crystal & space group & system & theory & remark & highest-frequency Γ mode without LO–TO splitting [cm^-1] \\
\hline
FeCd2Ag & P4/mmm & +2% biaxial strain in the (001) plane & GGA-PBEsol & without LO-TO splitting & 202 \\
NiPtSn2 & P-3m1 & on the lattice of NiPtBi2 & r²SCAN & without LO-TO splitting & 187 \\
Ag₂BaGeS₄ & #23 & - & r²SCAN & without LO-TO splitting & 384 \\
CrCu₂S₄ & #111 & (001) biaxial strain, ε = +1% & rVV10 & without LO-TO splitting & 449 \\
AuAsO₂ & #11 & (001) biaxial strain, ε = -0.8% & GGA-PBEsol & without LO-TO splitting & 639 \\
Sc2InAlN4 & C2/m & - & GGA-PBEsol & without LO-TO splitting & 649 \\
TeCl₃ & #8 & - & PET-MAD-S 1.6+D3(BJ) (machine-learned potential) & without LO-TO splitting & 326 \\
ordered ScSbS₁.₅Te₁.₅ & #166 & - & rVV10 & without LO-TO splitting & 265 \\